Computed values

compound	space group	case	functional	remark	result
HfS2	-	sheet, +3% biaxial strain in its plane	PBEsol	without LO-TO splitting	highest optical phonon frequency at Γ 313 cm^-1
δ-tungsten mononitride	No. 187	-0.8% [1-100] uniaxial strain	SevenNet-0 (machine-learned potential)	without LO-TO splitting	highest optical phonon frequency at Γ 309 cm^-1
Nb1 S4 Se4 Ta1 Zr2	-	2D sheet, strained +0.75% along both in-plane axes	GFN1-xTB (tight binding)	-	near-Fermi-level density of states (DOS, window half-width ≈ 0.2 eV) 1.050 states/eV per atom; total energy per atom referenced to zero strain 0.843 meV per atom; avg. in-plane σ2D (tension > 0) 0.384 N/m
Se6 Si1 W6 Zn1	No. 174	+0.75% [0001] uniaxial strain	PBE	-	calculated E_gap 0.0 eV